Computed values

r2SCAN+rVV10 predicts that the reaction Ru(chd)(CO)3 → C9H7O3Ru* + H* (by C-H scission, on the surface's metal atoms; Ru(chd)(CO)3 = tricarbonyl(1,3-cyclohexadiene)ruthenium) at a full inhibitor layer of aniline (bound by aniline → C6H6N* + ½ H2; 4.5 per nm²) on bare TiN(100) (1.78 nm² cell) (remark: not checked against measurements; from a constrained structure, not a true saddle) has a transition-state energy (relative to the separated reactants) of 4.41 eV, an activation barrier (from the adsorbed state) of 4.91 eV and a shift of the transition-state energy by the inhibitor (inhibited less uninhibited surface, each at its best site) of 4.75 eV. transition-state theory on r2SCAN+rVV10 gives the reaction O-H* + Y(MeCp)3 → O-Y(MeCp)2* + MeCpH (Y(MeCp)3 = tris(methylcyclopentadienyl)yttrium) at a full inhibitor layer of (dimethylamino)trimethylsilane (bound by SiMe3(NMe2) + H* → SiC3H9* + C2H7N; 2.5 per nm²), less one molecule per cell, on non-crystalline HfO2 with 6.7 surface OH groups per square nanometer (1.19 nm² surface unit cell, gas-phase pressure of 10 Pa) (remark: not checked against measurements; one patch of a glass that a learned potential made; with estimated vibrations) a Arrhenius activation energy of the reaction from the adsorbed state (250 °C) of 1.23 eV, a log10 of the prefactor of the reaction from the adsorbed state in s⁻¹ (250 °C) of 10.7, a log10 of the rate constant of the reaction from the adsorbed state in s⁻¹ (250 °C) of -1.1, a log10 of the reverse rate constant in s⁻¹ (250 °C) of 7.7 and a log10 of the reaction probability per collision (250 °C) of -9.9.